Computed values

the reaction Ru(C6H6)(tmm)* → Ru(cyclo[CCHCHCHCHCH])(tmm)* + H* on Ru(0001) precovered with 10.1 O per nm² (1.59 nm² cell, tmm: trimethylenemethane) was studied in rev-vdW-DF2, where its C-H distance in the transition state (breaking bond) equals 1.71 Å, its magnitude of the transition state's imaginary frequency (rigid slab) equals 850 cm-1, its net Bader charge on the adsorbate in the transition state equals 0.20 e and its zero-point correction to the forward barrier equals -0.17 eV.

the Si dangling bond backed by Si_2O, with added SH, in the interface region of HfSiO4 on a Si(001) substrate (interface 2 (lower Si(001) face in contact with HfSiO4), 0.6 Å into the Si) was studied in r2SCAN (remark: one site in one model; the site was built around H, so may be tight; a lower structure may be missing; not checked against measurements), where its binding energy (positive if bound) relative to a free SH radical (charge 0 before and after) equals 2.77 eV, its binding energy (positive if bound) relative to a free SH radical (Fermi level at the VBM of Si) equals 2.68 eV, its binding energy (positive if bound) relative to a free SH radical (Fermi level at mid-gap of Si) equals 2.77 eV and its binding energy (positive if bound) relative to a free SH radical (Fermi level at the CBM of Si) equals 2.77 eV.

the gas-phase protolysis Ta(CH3O)4(OH) + H2O → Ta(CH3O)3(OH)2 + CH3OH was studied in transition-state theory with Eckart tunneling on PBE0-D3(BJ)//ωB97X-D3(BJ) (remark: the same calculation in ωB97M-V missed its lab check on rates; overstated, as the saddle lies below the reactants), where its log10 of the rate constant in cm³ molecule⁻¹ s⁻¹ (100 °C, high-pressure limit) equals -12.5, its log10 of the rate constant in cm³ molecule⁻¹ s⁻¹ (200 °C, high-pressure limit) equals -12.8, its log10 of the rate constant in cm³ molecule⁻¹ s⁻¹ (300 °C, high-pressure limit) equals -12.9 and its log10 of the rate constant in cm³ molecule⁻¹ s⁻¹ (400 °C, high-pressure limit) equals -13.0.

Within r2SCAN, diamond (Fd-3m) with Sb on 0.781% of the C sites (1.4×10²¹ cm⁻³) (periodic array of neutral dopants, at the undoped r2SCAN lattice, no spin-orbit coupling) (remark: not checked against measurements) is found to have a Fermi level above the conduction band edge (undoped host with as many electrons in jellium) of 0.272 eV.

an isolated pair of neutral Lu atoms (lowest electronic state found, head-on collision, by centre-of-mass energy) was studied in scalar-relativistic ωB97M-V (remark: not checked against measurements), where its distance of closest approach (at 1 eV) equals 2.304 Å, its distance of closest approach (at 3 eV) equals 2.059 Å, its distance of closest approach (at 10 eV) equals 1.754 Å, its distance of closest approach (at 30 eV) equals 1.477 Å, its distance of closest approach (at 100 eV) equals 1.197 Å and its distance of closest approach (at 300 eV) equals 0.968 Å.

Within rev-vdW-DF2 on r2SCAN+rVV10 geometries, the reaction Si-C + HCl → Si-Cl + H-C of one molecule with one Si-C bond in hydrogenated amorphous silicon-carbon alloy (a-SiC:H) with 42 at.% H (model composition Si40C44H60) (scission of one typical 1.95 Å bond, first shell of attacked Si: 1 H + 3 C, of departing C: 4 Si, Si–C–Si angles involving this bond 108°, 109° and 110°) (remark: barely checked against measurements; the glass is a bond-switching model; probably about 0.2 eV too low, to judge by coupled cluster on molecules; the highest of 2 saddles; a higher saddle may lie on the way) is found to have a transition-state energy (relative to the free gas and the empty glass) of 2.88 eV and an activation barrier (from the molecule's lowest state beside the bond) of 2.09 eV.

Within G0W0@ωB97X-D3(BJ)//ωB97X-D3(BJ), gaseous Mo(CO)5(OH2) (name: aquapentacarbonylmolybdenum) (remark: not checked against measurements) is found to have a binding energy of occupied level 13 (counted from the highest, with levels of like energy grouped) of 20.5 eV, a binding energy of occupied level 14 (counted from the highest, with levels of like energy grouped) of 33.4 eV and a binding energy of occupied level 15 (counted from the highest, with levels of like energy grouped) of 34.3 eV.

Within LAK on r2SCAN geometries, an O atom (bonded to 3 In and 1 Ga; 3.34 Å from the defect) at an O vacancy with one H 2.6 Å away (charge -1; as H on metal; the missing O was bonded to 2 In and 2 Zn; the metals nearest to the vacant site are In at 1.6 Å, In at 1.9 Å, Zn at 2.6 Å, Zn at 2.7 Å and Zn at 2.9 Å) in amorphous mixed oxide of indium, gallium and zinc in the atomic proportions 5:1:6 (remark: such values missed their lab check; a learned potential made the glass; it may ionize in a larger cell; metals trap two of the electrons, and in HSE06 such forms are almost never as stable as charge +1; the sign means little, as η is near 1) is found to have a quadrupole coupling C_Q of ¹⁷O of 2.79 MHz.

Within HSE06 ΔSCF on r2SCAN+rVV10 geometries, a Ta atom (bonded to 4 N, and to Si of the surface) of intact adsorbed Ta(NtBu)(NEt2)3 on bare Si(100), with buckled dimers (p(2×2)) (coverage 0.42 per nm²) (remark: not checked against measurements; at best metastable, as a reacted form is lower; less sure, as electrons probably drifted into a level that the hole pulls down; less sure for a transition metal in a compound) is found to have a core-level Ta 4f7/2 binding-energy shift (relative to Ta bonded to 4 N in gaseous Ta(NtBu)(NEt2)3) of 0.74 eV.

Within optB86b-vdW, a bilayer of α-In2Se3-type Al2Se3 (fourfold side down) in AbBcA BaAcB stacking (anion positions in capital letters, lowest atomic plane first) (remark: not checked against measurements; rough, as the gap is nearly or fully closed) is found to have an electrostatic potential step (vacuum above minus below) of -3326.8 mV, an interlayer shear mode of rigid layers of 13.5 cm-1 and an interlayer breathing mode of rigid layers of 26.2 cm-1.

Within RPBE//r2SCAN+rVV10, the etch step (*Ge)SiH2Cl + HF(g) + H2O(g) → *GeH + H2O(g) + SiH2ClF(g) (HF breaking the last Si-Ge back bond, with H2O as the proton's relay) on Ge(111), with one H on each top Ge atom (1.25 nm² cell) (remark: r2SCAN+rVV10 missed its lab check on barriers) is found to have an activation barrier (from the adsorbed state) of 0.98 eV, a transition-state energy (relative to the separated reactants) of 0.71 eV and a reverse barrier (from the adsorbed products) of 1.62 eV.

Within r2SCAN on HSE06 geometries, the complex formed by gallium at the aluminum position and oxygen at the nitrogen position in 2H-AlN (charge 0, spin 1/2, about Cs symmetry, nucleus: N with 3 Al at 1.86 to 1.88 Å and 1 Ga at 1.97 Å, 1.97 Å from the atom with the most spin) (remark: this charge is never the stable one; in a test radical the isotropic part was over 25% off the all-electron value) is found to have an isotropic ¹⁴N hyperfine coupling a of 43.5 MHz and an axial ¹⁴N hyperfine coupling b (A∥ = a + 2b) of 4.59 MHz.

Within r2SCAN+rVV10, the band of the antisymmetric deformation of CH3 bonded to N (mixed with the umbrella of CH3 bonded to N; 17 modes per cell) at the reacting site after the step Hf(NMe2)4 → Hf(NMe2)3* + NMe2* on bare GaN(10-10) (computational cell 1.0 nm² in area) (remark: the product may have lower forms) is found to have a harmonic wavenumber (intensity-weighted mean) of 1470 cm-1 and a harmonic wavenumber with D in place of H of 1061 cm-1.

gaseous InCl(OEt) (name: chloro(ethoxo)indium) was studied in binary-encounter-Bethe (BEB) theory on G0W0 levels//ωB97X-D3(BJ) (remark: not checked against measurements), where its electron-impact ionization rate coefficient (Maxwellian electrons, kT = 2 eV) equals 4.2e-16 m³/s, its electron-impact ionization rate coefficient (Maxwellian electrons, kT = 3 eV) equals 3.4e-15 m³/s, its electron-impact ionization rate coefficient (Maxwellian electrons, kT = 5 eV) equals 2.1e-14 m³/s and its electron-impact ionization rate coefficient (Maxwellian electrons, kT = 10 eV) equals 1.1e-13 m³/s.

Within r2SCAN+rVV10, the band of the Si-N stretch of NH2 bonded to Si (one mode per cell) at the reacting site before the step N-H* + SiMe3(NMe2) → N-SiMe3* + HNMe2 on (101) facet of SiO2 (α-cristobalite) terminated by NH2 at an areal density of 4.9 nm⁻² (computational cell 1.6 nm² in area) (remark: not checked against measurements; one of several forms of this termination) is found to have an infrared intensity (per cell, field normal to the surface) of 54 km/mol.

Within HSE06 on r2SCAN geometries, an O atom (bonded to 3 Ga; 3.74 Å from the defect) at an O vacancy holding two H (charge 0; as two H on metals; the missing O was bonded to 3 Ga; nearest metals Ga at 1.7 Å, Ga at 1.9 Å, Ga at 2.3 Å, Ga at 3.3 Å and Ga at 3.4 Å) in amorphous GaZnO_x (Ga/Zn = 5/1) (remark: such values missed their lab check; a learned potential made the glass) is found to have a quadrupole coupling C_Q of ¹⁷O of 3.59 MHz.